Simulation summary

melt-quenched amorphous CaMgZrZn (atomic ratio Ca:Mg:Zr:Zn = 45:23:20:12) was studied in DFT-r2SCAN (remark: a learned potential made the glass), where its density equals 2.712 g/cm³, its mean coordination number equals 12.0, its average bond distance equals 3.468 angstrom and its energy of formation from the elements equals 0.0518 eV/atom.
amorphous Ge28Te52S20 was studied in r2SCAN+rVV10 (remark: a learned potential made the glass), where its density equals 4.821 g/cm³, its Young modulus equals 22.1 GPa, its mean coordination number equals 2.60, its average bond distance equals 2.541 angstrom and its energy of formation from the elements equals -0.0384 eV/atom.
Within DFT-r2SCAN, melt-quenched amorphous Fe39Co31B20Ta10 (remark: a learned potential made the glass) is found to have a density of 9.221 g/cm³, a mean coordination number of 12.1, an average bond distance of 2.493 angstrom and an energy of formation from the elements of -0.0124 eV/atom.
glassy Bi–La–O (20 at.% Bi, 20 at.% La and 60 at.% O) was studied in r2SCAN+rVV10 (remark: a learned potential made the glass), where its density equals 7.163 g/cm³, its Young modulus equals 50.1 GPa, its avg. CN of cations equals 5.52, its average bond distance equals 2.364 angstrom and its energy of formation from the elements equals -2.48 eV/atom.
Within r2SCAN+rVV10, glassy Si–K–O (27.7 at.% Si, 11.3 at.% K and 61 at.% O) (remark: a learned potential made the glass) is found to have a density of 2.242 g/cm³, a Young modulus of 39.8 GPa, an avg. CN of cations of 4.72, an average bond distance of 2.132 angstrom and an energy of formation from the elements of -2.84 eV/atom.
Within r2SCAN+rVV10, amorphous Zn60Ge26W14 oxide (remark: a learned potential made the glass) is found to have a density of 5.464 g/cm³, a Young modulus of 71.0 GPa, an avg. CN of cations of 4.42, an average bond distance of 1.907 angstrom and an energy of formation from the elements of -1.79 eV/atom.
amorphous Al50Si28Y22 oxynitride with 20% N was studied in r2SCAN+rVV10 (remark: a learned potential made the glass), where its density equals 3.539 g/cm³, its Young modulus equals 131 GPa, its avg. CN of cations equals 4.69, its average bond distance equals 1.940 angstrom and its energy of formation from the elements equals -2.88 eV/atom.
amorphous Pb50Bi25Te25 oxide was studied in r2SCAN+rVV10 (remark: a learned potential made the glass), where its density equals 7.483 g/cm³, its Young modulus equals 28.3 GPa, its avg. CN of cations equals 4.31, its average bond distance equals 2.251 angstrom and its energy of formation from the elements equals -1.21 eV/atom.
melt-quenched amorphous CoFeScB (atomic ratio Co:Fe:Sc:B = 48:24:10:18) was studied in DFT-r2SCAN (remark: a learned potential made the glass), where its density equals 7.133 g/cm³, its average bond distance equals 2.507 angstrom and its energy of formation from the elements equals -0.0531 eV/atom.
Within r2SCAN+rVV10, glassy GeSe (atomic ratio Ge:Se = 9:91) (remark: a learned potential made the glass) is found to have a density of 4.172 g/cm³, a Young modulus of 11.6 GPa, a mean coordination number of 2.18, an average bond distance of 2.367 angstrom and an energy of formation from the elements of 0.0100 eV/atom.
amorphous Ni50W38Ir12 was studied in DFT-r2SCAN (remark: a learned potential made the glass), where its density equals 15.40 g/cm³, its mean coordination number equals 12.2, its average bond distance equals 2.647 angstrom and its energy of formation from the elements equals 0.114 eV/atom.
Within r2SCAN+rVV10, glassy AsSbSe (atomic ratio As:Sb:Se = 7:40:53) (remark: a learned potential made the glass) is found to have a density of 5.241 g/cm³, a Young modulus of 19.3 GPa, a mean coordination number of 2.57, an average bond distance of 2.646 angstrom and an energy of formation from the elements of -0.144 eV/atom.